Simulation summary

ScZrGe (#129); r2SCAN; interband ε2 at 0.5 eV: 35; interband ε2 at 0.75 eV: 26; interband ε2 at 1 eV: 26; interband ε2 at 1.25 eV: 25; interband ε2 at 1.5 eV: 22; interband ε2 at 2 eV: 20
ZrBeGe (P63/mmc); r2SCAN; interband ε2 at 0.5 eV: 63; interband ε2 at 0.75 eV: 43; interband ε2 at 1 eV: 32; interband ε2 at 1.25 eV: 27; interband ε2 at 1.5 eV: 24; interband ε2 at 2 eV: 21
CsV2OS2 (#123); r2SCAN; interband ε2 at 3 eV: 3.8; interband ε2 at 5 eV: 6.2
ScMoN2 (#166); r2SCAN; interband ε2 at 0.5 eV: 11; interband ε2 at 0.75 eV: 21; interband ε2 at 1 eV: 39; interband ε2 at 1.25 eV: 32; interband ε2 at 1.5 eV: 20; interband ε2 at 2 eV: 11